Compound; Symmetry; Case; Functional; Remark; Specific surface energy [J/m²]
BaRh2Zn2; I4/mmm, tetragonal; (100) surface plane, film thickness 11.2 Å; LDA; doubtful: it includes the strain energy of another functional's geometry; 1.2
NbAsO5; P4/n, tetragonal; (100) surface plane, film thickness 9.9 Å; PET-OMat-S (machine-learned potential); -; 1.0
Sc6Ru5Sn; Immm, orthorhombic; (001) surface plane, film thickness 20.3 Å; r2SCAN; -; 2.2
WMoGe2Si2; P4/mmm, tetragonal; (110) surface plane, film thickness 6.9 Å; PBEsol; -; 2.2
Hf3ZnO; Cmcm, orthorhombic; (110) surface plane, film thickness 9.6 Å; r2SCAN+D3(BJ)-ATM; -; 2.3
Ca2HgSn; Fm-3m, cubic; (110) surface plane, film thickness 13.3 Å; r2SCAN+SOC; -; 0.7
Rb2NaIrBr6; P-3m1; (10-10) surface, 12.7 Å film; HSE06; -; 0.1
Ba3Ge4; Immm, orthorhombic; (100) surface plane, film thickness 8.5 Å; PBEsol; -; 0.5